| crystal | case | method | remark | ¹⁷O quadrupolar coupling constant C_Q [MHz] | η (EFG) |
|---|---|---|---|---|---|
| a-InGaZnO4 (low density, 5.53 g/cc) | O atom (bonded to 1 In, 2 Ga and 1 Zn; 3.19 Å from the defect) at an O vacancy holding one H (charge -1; as H on metal; the missing O was bonded to 1 Ga and 3 Zn; nearest metals Zn at 2.0 Å, Ga at 2.2 Å, Zn at 2.5 Å, Zn at 2.5 Å and Zn at 2.7 Å) | r2SCAN meta-GGA | such values missed their lab check; a learned potential made the glass; it may ionize in a larger cell; metals trap two of the electrons, and in HSE06 such forms are almost never as stable as charge +1 | -2.11 | 0.81 |